Simulation summary

Task: estimate the r²SCAN+rVV10 on rescaled rev-vdW-DF2 geometries result for subsurface interstitial O under the Ir(111) surface (1.7 O atoms/nm², most stable site up to 2.15 Å deep) (remark: the same calculation in rev-vdW-DF2 missed its lab check on pure metals).
Answer: energy of absorption of oxygen with respect to gaseous H₂O minus H₂ (negative when exothermic) 3.43 eV and energy relative to adsorbed O 2.96 eV

Q: What does r2SCAN give for an Ir substitutional on Y (Ir_Y) in C-type yttrium oxide (8a site, CN = 6 (O), d_avg = 2.28 Å) (remark: the spin is unsure)?
A: The Ir local moment for q = +3 (PAW sphere) is 1.64 μB, the Ir local moment for q = +2 (PAW sphere) is 1.27 μB, the Ir local moment for q = +1 (PAW sphere) is 0.72 μB and the Ir local moment for q = -1 (PAW sphere) is 0.80 μB.

Q: What does r2SCAN give for Al-site Cd at the (111) ISF in aluminum arsenide (AlAs) (F-43m, cubic) (charge state -1) (remark: not checked against measurements)?
A: The dopant segregation energy at the site closest to the fault plane, taken from the side of the polar fault with the lower dopant energy, negative values meaning segregation is favored is -0.003 eV and the minimum segregation energy over sites near the planar fault, for the side of the polar fault on which the defect has the lower energy, negative if bound to the fault is -0.016 eV.

Task: estimate the PBEsol result for Ba-substituted polar orthorhombic HfO₂ with Ba on 3.12% of cation sites and 1.56% of the O sites vacant to compensate it (+2% biaxial strain relative to the polar phase's (111) plane, lowest-energy orientation for this phase, one Hf₃₁BaO₆₃ SQS cell) (remark: not checked against measurements).
Answer: shortest pseudocubic lattice parameter 5.063 Å, intermediate edge length of the pseudocubic cell 5.099 Å and longest cell edge in the pseudocubic setting 5.296 Å